Simulation summary

CaMnBr4 (C2/m, monoclinic) by r2SCAN+U+rVV10 shifted to the HSE06 gap → onset of direct absorption at 1 per μm 5.09 eV, theoretical onset above band gap 0.42 eV, onset of direct absorption at 10 per μm 5.70 eV, direct absorption at 589 nm 0.00 per μm, efficiency of an ideal solar cell 0.5 μm thick by direct absorption 0.0 %
C13H21NO2 (P-1, triclinic) by r2SCAN+rVV10 → bulk modulus 12 GPa
InSnSe (P-3m1, trigonal) by r2SCAN+rVV10 → field gradient Vzz (Se) -16.2 ×10²¹ V/m², field gradient's asymmetry (Se) 0.00
LaAgZnAl (F-43m) by r2SCAN → states at the Fermi level per eV per atom of its element (La 5d) 0.51, states at the Fermi level per eV per atom of its element (La 4f) 0.13, states at the Fermi level per eV per atom of its element (Ag 4d) 0.039, states at the Fermi level per eV per atom of its element (Zn 3d) 0.008, states at the Fermi level per eV per atom of its element (Al 3p) 0.34